AM05 predicts that a neutral Sn self-interstitial (Sn_i) in hexagonal AuCu6Sn5 (space group P-6m2, no. 187) (36-atom cell, from the pure elements) (remark: doubtful: it includes the strain energy of another functional's geometry) has a formation energy of -0.90 eV.
MS2 predicts that triclinic Cu4ZnCdGe2S4Te4 (space group P1, no. 1) has a computed band gap E_g of 0.22 eV.
r²SCAN gives a neutral vacant Ta site (Va_Ta) in tetragonal Ta2Pt9Al (space group P4/mmm, no. 123) (24-atom cell, from the pure elements) a formation energy of 1.67 eV.
HSE06 predicts that a neutral Al-on-In antisite (Al_In) (site 4 of 4) in monoclinic ScIn4AlN6 (space group C2, no. 5) (36-atom cell) has a computed widest band gap in the vicinity of the Fermi level of 2.130 eV and a computed E_gap (HOMO-LUMO) of 2.130 eV.
HSE06 predicts that a tetragonal Y5Au4Al(110) slab (space group P4/mmm, no. 123) (7.5 Å film) (remark: doubtful: it includes the strain energy of another functional's geometry) has a surface energy γ of 1.10 J m⁻².
r²SCAN predicts that cubic Nb3Co (space group Pm-3n, no. 223) has a ν (Hill average) of 0.308, a longitudinal sound velocity v_l (polycrystalline) of 6.085 km s⁻¹, a polycrystalline transverse sound velocity of 3.204 km s⁻¹ and a Debye temperature from elastic wave velocities of 422.1 K.
LDA predicts that monoclinic VCo2 (space group C2/m, no. 12) has an electronic DOS in a window of about ±0.4 eV centered on the Fermi energy of 1.489 states/eV per atom, a near-E_F spin polarization of -27.00 % and a largest on-site spin moment of 0.723 μB.
HSE12s gives a tetragonal Sr2TiO3F2(100) slab (space group P4/nmm, no. 129) (9.4 Å film) (remark: doubtful: it includes the strain energy of another functional's geometry) a surface energy γ of 0.71 J m⁻².
AM05 gives a Pd-for-Ag substitution (Pd_Ag) (site 2 of 2) in monoclinic PtAgO2 (space group P2/m, no. 10) (1 in 6) a net μ_spin per cell of 0.955 μB and a largest on-site spin moment of 0.503 μB.
PET-MAD-S 1.6 (machine-learned potential) gives rhombohedral KMg2Cd2As3 (space group R-3m, no. 166) a mean atomic volume of 25.4 A^3/atom.
HSE06 gives a neutral N-on-C antisite (N_C) in a sheet of CoC4N2H4Cl2 (26-atom cell) a net μ_spin per cell of 5 μB and a largest on-site spin moment of 2.691 μB.
HSE06 predicts that a neutral Au vacancy (10-fold site) in CaScAu4Al2 (space group R-3m) (32-atom cell) has an electronic DOS in a window of about ±0.4 eV centered on the Fermi energy of 0.338 states/eV per atom.
r²SCAN gives triclinic YBi2ScO6 (space group P1, no. 1) a median optical transition energy of 6.750 eV and a mixing energy relative to Y3ScO6 and Bi3ScO6 in the R-3 structure of 13.70 meV/atom.
r2SCANh gives a neutral vacant S site (Va_S) (site 2 of 3) in trigonal Mo3S3Se2Te (space group P3m1, no. 156) (36-atom cell) (remark: doubtful: the moment doesn't fit the electron count, so bands are partly filled on this k-mesh) a net μ_spin per cell of 1 μB and a largest on-site spin moment of 0.373 μB.
PBEsol predicts that tetragonal Au4Si (space group I-42m, no. 121) has a mean atomic volume of 17.5 A^3/atom.
HSEsol+SOC predicts that orthorhombic Pd2CuSn (space group Pmmm, no. 47) has an electronic DOS in a window of about ±0.4 eV centered on the Fermi energy of 0.356 states/eV per atom.